DFT results

At the r2SCAN+rVV10 level, Cd4TeS3 [R3m] shows an E_form of -0.7 eV per atom.

According to r2SCAN, BaNi2Ge2 [I4/mmm] has an E_form of -0.5 eV per atom.

At the r2SCAN+rVV10 level, BaPt4Ge12 [Im-3] shows an E_form of -0.4 eV per atom.

At the HSE06 level, Al2GeS [Pna2_1] shows an E_form of -0.5 eV per atom.

At the r2SCAN level, Mg2Rh3Sb [P-3m1] shows an E_form of -0.6 eV per atom.

According to r2SCAN+U, La4Co3FeO12 [P-1] has an E_form of -2.6 eV per atom.

At the r2SCAN+U level, Sr15Cu8CdO24 [C2] shows an E_form of -2.3 eV per atom.

According to r2SCAN+D4, GaAl7C32N16H32Br24 [C2] has an E_form of -0.4 eV per atom.

At the r2SCAN level, ReGaGe [I4mm] shows an E_form of 0.0 eV per atom.

At the r2SCAN level, Hf4Cd2O [C2/m] shows an E_form of -0.8 eV per atom.

According to r2SCAN, NiPdTe [Pnma] has an E_form of -0.2 eV per atom.

At the HSEsol level, NaCuO2 [C2/m] shows an E_form of -1.0 eV per atom.

At the r2SCAN level, BaAg2Sn2 [I4/mmm] shows an E_form of -0.4 eV per atom.

At the HSE06 level, Ba5Al6O14 [Cmc2_1] shows an E_form of -3.0 eV per atom.

At the r2SCAN level, scandium metaphosphate [P-1] shows an E_form of -2.7 eV per atom.

At the r2SCAN level, Hf16Ta32N16F [Pm] (no spin) shows an E_form of -1.0 eV per atom.

According to r2SCAN0, Ca23Zr4VO32 [Cmmm] has an E_form of -3.3 eV per atom.

According to r2SCAN, Ti3MoB4 [Pm] has an E_form of -0.9 eV per atom.

According to r2SCAN, Sm2Fe4Co13 [C2/m] has an E_form of -0.1 eV per atom.

At the r2SCAN level, Th2Pd2Bi [P4/mbm] shows an E_form of -0.9 eV per atom.

According to HSE06, K2SiP2 [Ibam] has an E_form of -0.5 eV per atom.

According to r2SCAN, Nd5Co2O12 [C2/m] has an E_form of -2.8 eV per atom.

At the HSE06+D3 level, Ag2MgGeTe4 [I-42m] shows an E_form of -0.3 eV per atom.

According to r2SCAN, Y7Ru2Te2 [Imm2] has an E_form of -0.8 eV per atom.